Simulation summary

## layered lithium nickelate (No. 166), +1.5% (0001) biaxial strain, out-of-plane dimension fixed
PBE results
average distance from each atom to its closest neighbor: 2.030 Å
shortest center-to-vertex distance in the O coordination polyhedron: 1.987 Å
maximum first-shell bond length around oxygen: 2.159 Å

## NiPb3P4 (I-42m), +2% biaxial strain in the (100) plane, other dimensions held
LDA results
density of electronic states g(E) within roughly 0.2 eV on either side of the Fermi level: 0.213 states/eV per atom
energy relative to the unstrained structure: 8.249 meV per atom
average in-plane normal stress (+ tensile, − compressive): 2.680 GPa

## In2AlNSb2 (C2/m)
PET-MAD-S 1.6 (machine-learned potential) results
mean atomic volume: 25 A^3/atom

## ScHfFe<sub>4</sub> (No. 216)
PET-OMat-S (machine-learned potential) results
mean atomic volume: 14 A^3/atom

## CoRuAl (No. 216)
PBEsol results
remark: without LO-TO splitting
highest optical phonon frequency at Γ: 316 cm^-1

## In3As2Sb (P1)
r2SCAN results
mean atomic volume: 31 A^3/atom

## Be<sub>3</sub>ZnO<sub>4</sub> (No. 6)
PBEsol results
theoretical smallest direct gap: 3.630 eV

## FeCl2 (Fm-3m)
PBEsol results
remark: not the ground state; doubtful: the average over energy may be far from the value at the Fermi level itself, and can even change the other way
density of electronic states g(E) within roughly 0.2 eV on either side of the Fermi level: 1.740 states/eV per atom

## HfTi<sub>6</sub>N<sub>7</sub> (No. 139), +2% (001) biaxial strain
LDA results
mean atomic volume: 10 A^3/atom

## CdHgZn2S4 (Cm), -1.2% biaxial strain in the (010) plane
Stillinger-Weber (force field) results
energy relative to the unstrained structure: 2.906 meV per atom
average in-plane normal stress (+ tensile, − compressive): -1.766 GPa

## MgZnO<sub>2</sub> (No. 115)
PBE results
mass per unit volume: 4.117 g cm⁻³
average distance from each atom to its closest neighbor: 1.991 Å
a-axis length: 3.284 Å
lattice parameter c: 4.551 Å
average of the 4 shortest interatomic distances from the Mg site: 1.984 Å

## TaNb<sub>3</sub>Bi<sub>4</sub> (No. 5)
r2SCAN results
remark: doubtful: it includes the strain energy of another functional's geometry
formation enthalpy: 0.3 eV atom⁻¹

## NiCoIn (No. 194)
r2SCAN results
net magnetization: 0.6 μB per atom

## MgZnGe<sub>2</sub>O<sub>6</sub> (No. 146), -1% (0001) biaxial strain
rigid-ion Morse (force field) results
energy relative to the unstrained structure: 3.012 meV per atom
average in-plane normal stress (+ tensile, − compressive): -4.965 GPa

## WRh (P-6m2)
LDA results
lowest optical phonon frequency at Γ (imaginary shown as negative): 145.7 cm^-1

## MgCd2Co3O6 (P3m1)
PBE results
remark: doubtful
density of electronic states g(E) within roughly 0.4 eV on either side of the Fermi level: 0.404 states/eV per atom
spin polarization around the Fermi energy: -86.77 %